Simulation summary

Task: estimate the DFT-r2SCAN result for orthorhombic Ga₃Y₂Zn (space group Fmmm, orthorhombic).
Answer: electrons per atom (filled shells, Y 4d) 2.2, band centre from the Fermi level (filled shells, Y 4d) -2.14 eV, electrons per atom (filled shells, Zn 3d) 9.9, band centre from the Fermi level (filled shells, Zn 3d) -7.60 eV, electrons per atom (filled shells, Ga 4s) 1.1 and band centre from the Fermi level (filled shells, Ga 4s) -7.01 eV